First-principles data

Compound; Symmetry; System; Method; Remark; Result
diamond cubic Si; Fd-3m; interstitial Pt, in the lowest form on its migration path; HSE06; the same calculation in r2SCAN missed its lab check; V_rel (q = 0) 13.7 Å³
Al3Sc; Pm-3m; interstitial Cl, another low site, Cl next to 3 Al and 1 Sc, 1.67 Å from the nearest ideal Al site; r²SCAN; rough, from a coarse k-mesh; V_rel 31.7 Å³
cubic nickel disilicide (NiSi2); Fm-3m; phosphorus atom occupying a nickel lattice site; r²SCAN; the real crystal may never be dilute in its defects; "relaxation volume V_rel calculated with a supercell of 192 lattice sites 10.4 Å³; shortest defect–Si distance 2.44 angstrom; Bader net charge of the phosphorus atom forming the defect -1.26 e"
MnP-type nickel monosilicide; Pnma; niobium–vacancy complex (Nb_Ni–V_Ni), at the global minimum of its migration energy profile; r²SCAN; "a rival form or path lies close; not checked against measurements"; V_rel 6.9 Å³
orthorhombic dinickel silicide (Ni2Si); Pnma; titanium atom occupying a silicon lattice site; r²SCAN; -; "relaxation volume V_rel calculated with a supercell of 192 lattice sites 4.2 Å³; shortest defect–Ni distance 2.38 angstrom; Ti defect-atom offset from the site center, Δr 0.16 angstrom; Bader net charge of the titanium atom forming the defect 1.42 e"
trigonal ditantalum nitride (Ta2N); P-31m; migration of the chlorine interstitial, in its stable configuration Cl displaces N and occupies its site, at the highest-energy transition state for 3D diffusion, Cl coordinated by 4 Ta and 3 N; r²SCAN; rough, from a coarse k-mesh; V_rel 19.9 Å³
cubic tantalum (Ta); Im-3m; migration of the carbon interstitial, at the top of the highest barrier on the 3D diffusion pathway, 4 Ta neighboring C; r²SCAN; rough, from a coarse k-mesh; V_rel 9.3 Å³
diamond-cubic Ge; Fd-3m; B on Ge's site next to interstitial H, in its lowest form at each charge; HSE06; -; "V_rel (q = 0) -10.2 Å³; slope of the defect formation energy versus biaxial strain in the (001) plane (tensile positive) for charge state 0 60 meV/%; lowest slope of formation energy vs. tensile strain among defect orientations, uniaxial stress along [110], charge 0 10 meV/%; strain derivative of the defect formation energy for uniaxial stress along [110] (tensile strain positive), charge state 0, maximum over defect orientations 48 meV/%"
B2 ruthenium aluminide; -; vanadium atom occupying an aluminum lattice site; GGA-PBEsol; not checked against measurements; "V_rel -0.4 Å³; biaxial strain coefficient of the formation energy, (001) plane, tensile strain positive 6 meV/%; strain derivative of the defect formation energy under uniaxial tension along [100] 2 meV/%"
copper (Cu); -; platinum–vacancy pair (Pt_Cu–V_Cu), at the global minimum of its migration energy profile; r²SCAN; the same calculation in PBEsol missed its lab check; V_rel 0.5 Å³
B2 nickel monoaluminide; Pm-3m; platinum atom occupying a nickel lattice site; r²SCAN; not checked against measurements; "V_rel 5.9 Å³; biaxial strain coefficient of the formation energy, (001) plane, tensile strain positive -47 meV/%; strain derivative of the defect formation energy under uniaxial tension along [100] -14 meV/%"
indium phosphide (InP); -; hydrogen interstitial defect, minimum-energy configuration at every charge state; HSE06; -; "relaxation volume (charge state +1, electron reservoir at the VBM) 14.3 Å³; relaxation volume at charge +1, Fermi level at the bottom of the conduction band 28.4 Å³; dΔE_f/dε for (001) in-plane biaxial strain (positive in tension), q = +1, εF = 0 at the VBM -57 meV/%; rate of change of the formation energy with uniaxial-stress tensile strain along [110], q = +1, Fermi energy at the valence band edge, lowest value over orientations -39 meV/%; maximum strain derivative of the defect formation energy over orientations, uniaxial tension along [110], charge state +1, Fermi level at the VBM -17 meV/%"